Calculated properties

Ti₃Se₄ (C2/m, #12) by PBEsol+DMFT -> maximum PM-phase persistent d-shell moment 0.489 μ_B, highest instantaneous on-site magnetic moment of the d electrons 1.599 μ_B, quasiparticle mass enhancement 1/Z 1.387
Co₂Ni (Fd-3m, #227), in the RhCo₂ lattice by MACE-MPA-0 (machine-learned potential) -> Voigt–Reuss–Hill shear modulus 64.81 GPa, Young's modulus (Voigt–Reuss–Hill average) 169.4 GPa, elastic stiffness constant C11 212.6 GPa, elastic stiffness constant C12 113.5 GPa, elastic stiffness constant C44 77.55 GPa, Poisson's ratio from the Hill-averaged bulk and shear moduli 0.307
RhUP₂ (P4/nmm, #129) by PBEsol+SOC -> near-Fermi-level density of states (DOS, window half-width ≈ 0.2 eV) 1.401 states/eV per atom
In₄Pt₃Pd (Im-3m, #229) by HISS+SOC -> theoretical bandgap energy 0.0 eV
Zn₃PbSSe₃ (Pmm2, #25), uniaxial strain ε = +1.5% along [010] by MN12-SX -> theoretical minimum direct band gap 2.140 eV
Ta₂BaSe₂S₄ (Cm, #8) by DFT-HSE06 -> length of lattice vector a 11.88 Å, unit-cell parameter b 4.720 Å, c-axis lattice parameter 9.550 Å, density 5.194 g/cm³, nearest-neighbor distance averaged over all atoms 2.426 Å, β (conventional cell) 110.3 °
UAsSe (P4/nmm) by MVS -> near-Fermi-level density of states (DOS, window half-width ≈ 0.2 eV) 0.600 states/eV per atom, spin polarization near the Fermi level 80.52 %, largest local magnetic moment (spin contribution) 2.626 μ_B [lab value: ordered moment = 1.5 μB (ZrSiS type, for U)]
Pt₇Ag (R-3m, #166), 7.5 GPa by mBEEF -> theoretical bandgap energy 0.0 eV
CdHgSTe (R3m, #160) by PET-MAD-S 1.6 (machine-learned potential) -> average volume per atom 30 Å^3/atom
FeV₂ (P-3m1, #164), in the V₂Ru lattice by DFT-PBEsol -> near-Fermi-level density of states (DOS, window half-width ≈ 0.2 eV) 1.212 states/eV per atom, average Fermi velocity 2.618 10⁵ m/s, spin polarization near the Fermi level 12.85 %, largest local magnetic moment (spin contribution) 0.279 μ_B
AlIn₄Sb₅ (Cm, #8) by SG4 -> average volume per atom 33 Å^3/atom
Al₄Cu₂Co (Cmmm, #65) by DFT (LDA) -> near-Fermi-level density of states (DOS, window half-width ≈ 0.2 eV) 0.287 states/eV per atom